At the r2SCAN level, tetragonal Ta-Rh compound Ta5Rh (P4/mmm, no. 123) shows a volume of 17.2 Å³/atom. At the r2SCAN level, a (001) slab of orthorhombic zinc oxide ZnO (Pnma, no. 62) (5.2 Å thick layer) shows an ionization energy of 5.44 eV. Experimentally, ZnO (P63mc) has an ionisation energy of 7.7 eV (hole-blocking layer, quoted as HOMO level). At the GAM level, a neutral H interstitial defect in cubic titanium copper sulfide TiCu3S4 (P-43m, no. 215) (32-atom supercell) shows a density of states within about 0.4 eV of the Fermi level of 0.624 states/eV per atom. According to LDA, the (100) surface of Sr2Cu2ZnO2S2 (I4/mmm) (4.0 Å film) has an electron affinity of 2.40 eV. According to r2SCAN, P substituting for Te (next to 6 Te) in tetragonal lead telluride PbTe3 (P4/nmm, no. 129) (on 1 of 24 sublattice sites) (remark: doubtful: the k-mesh, or the interpolation on it, may be too coarse) has a lattice constant a of 4.574 Å, a lattice constant c of 12.79 Å and a mean distance from the doped site to its 6 nearest neighbours of 3.017 Å. At the PBEsol level, orthorhombic yttrium scandium indium nitride Y3Sc2InN6 (Cmmm, no. 65) shows a volume of 13.1 Å³/atom. According to rev-vdW-DF2, monoclinic ordered HfS0.5SeTe0.5 (Pm, no. 6) (remark: doubtful) has a density of states within about 0.4 eV of the Fermi level of 0.148 states/eV per atom. According to LDA, Bi substituting for Mo in rhombohedral Ti4MoC4N (R-3m, no. 166) (on 1 of 4 sublattice sites) (remark: doubtful: it includes the strain energy of another functional's geometry) has a substitution energy of 8.46 eV. According to LDA, the (001) surface of LaAlGe2 (Cmcm) (7.1 Å film) (remark: doubtful) has a density of states within about 0.2 eV of the Fermi level of 0.374 states/eV per atom. According to PBEsol, tetragonal niobium nitride NbN (I4_1md, no. 109) has a computed smallest direct gap of 0.639 eV. At the HSE06 level, a (110) slab of tetragonal CdSiSb2 (I-42d, no. 122) (4.5 Å thick layer) shows a surface energy of 0.42 J/m2. According to SevenNet-0 (machine-learned potential), a (100) slab of tetragonal Y-Zr-Bi compound YZrBi (I4/mmm, no. 139) (4.3 Å thick layer) has a surface energy of 0.88 J/m2. At the r2SCAN+SOC level, a (110) slab of monoclinic Ba-Sr-Mg compound Ba2Sr8Mg (C2/m, no. 12) (12.1 Å thick layer) (remark: doubtful: it includes the strain energy of another functional's geometry) shows a surface energy of 0.39 J/m2. At the MS0 level, a (110) slab of cubic Cs2SeCl6 (Fm-3m, no. 225) (14.5 Å thick layer) shows an electron affinity of 3.76 eV. According to r2SCAN+SOC, monoclinic yttrium gallium telluride Y2GaTe (C2/c, no. 15) has a density of states within about 0.4 eV of the Fermi level of 0.544 states/eV per atom. At the HISS level, Cu substituting for Ag in tetragonal yttrium ruthenium silver carbide Y2RuAgC (P4/mmm, no. 123) (on 1 of 6 sublattice sites) shows a density of states within about 0.4 eV of the Fermi level of 0.363 states/eV per atom.